SevenNet-l3i5 (machine-learned potential) predicts that EuGaAl3 (I-4m2) (-2% biaxial strain in the (001) plane) has a mean atomic volume of 21.0 A^3/atom.
DFT-r2SCAN gives Ti5NbN6 (P-3m1) (+2.25% uniaxial strain along [1-100]) a mean atomic volume of 9.8 A^3/atom.
PET-OMat-S (machine-learned potential) gives Cu2CdSnO4 (P-3m1) (at 4 GPa) a mean atomic volume of 14.5 A^3/atom.
CHGNet 0.3.0 (machine-learned potential) gives ScTaPd6 (P4/mmm) (+4.5% uniaxial strain along [001]) a mean atomic volume of 16.0 A^3/atom.